Calculations on Cs2Pd(CO3)2 (C2/m) with r2SCAN yield a valence-band separation Ev1 − Ev2 of 0.45 eV. Calculations on NbCo3Ga2 (P4/mmm) with r2SCAN yield an interband ε2 at 0.5 eV of 38, an interband ε2 at 0.75 eV of 35, an interband ε2 at 1 eV of 42, an interband ε2 at 1.25 eV of 29, an interband ε2 at 1.5 eV of 23 and an interband ε2 at 2 eV of 18. Calculations on Ba2PuHfN4 (P4mm) with r²SCAN shifted to the HSE06 gap yield a n(E ⊥ c) at 589 nm of 1.86 and an index of refraction along c at a wavelength of 589 nm of 2.80. With HSE06, we obtain for Y2Te (C2/m) a theoretical energy gap of 0.00 eV. With r2SCAN, we obtain for YTa3O9 (Pnma) a Vzz at the Y nucleus of 7.91 ×10²¹ V/m² and an EFG asymmetry (Y) of 0.66. Calculations on SrPtZn2Al (Imm2) with r2SCAN yield an unscreened Drude plasma frequency ħω_p of 5.35 eV, a minimum unscreened ħω_p over polarizations of 4.03 eV, a lowest plasmon energy ħω_pl of 11.01 eV, a plasmonic quality factor −ε1/ε2 at 633 nm of 1.0, a solar absorptivity of the opaque material of 28 % and a visible transmittance T_vis at a film thickness of 10 nm of 30 %. With r2SCAN, we obtain for Sr3BCNCl2 (Pnma) an average Bader charge of Sr of 1.53 e, an average Bader charge of B of 1.81 e, an average Bader charge of C of -2.51 e, an average Bader charge of N of -2.19 e and an average Bader charge of Cl of -0.85 e. Calculations on NaNiAl3Cl12 (P21/c) with r²SCAN+U+rVV10 yield a net magnetic moment μ of 0.12 Bohr magnetons per atom. Calculations on YRu2Ga3 (Cmcm) with r2SCAN yield a density of states at the Fermi level of 0.53 per eV per atom. With r2SCAN, we obtain for Y4Ni3Al (Pmm2) a shear modulus μ of 23.7 GPa, an elastic modulus of 64.2 GPa, a Poisson's coefficient ν of 0.35, a mass density of 5.46 g cm⁻³, an incompressibility K of 73.0 GPa and a universal anisotropy index A^U of 0.67. With r2SCAN, we obtain for Ra2NiN2 (I4/mmm) a Bader volume averaged over Ra sites of 29.9 Å3, a Bader volume averaged over Ni sites of 19.9 Å3 and a Bader volume averaged over N sites of 18.2 Å3. Calculations on CaNiAl9 (P63/mmc) with r2SCAN yield a NN Ni–Al separation of 2.46 Å and a NN Ca–Al separation of 3.29 Å. Calculations on Ni2Zn5 (P4/mbm) with r2SCAN yield a mean atomic volume of 13.1 Å^3/atom. Calculations on Y2HfPt9 (P4/mmm) with r2SCAN yield a theoretical Eg (with SOC) of 0.00 eV. Calculations on Mg2PdCuGa4 (Amm2) with r2SCAN yield a hyperbolic bandwidth of 0.00 eV and an absorptive part ε2 of the interband dielectric function averaged from 800 to 2500 nm of 48. With r2SCAN, we obtain for Ba8Ga7 (P213) a K0 of 23 GPa.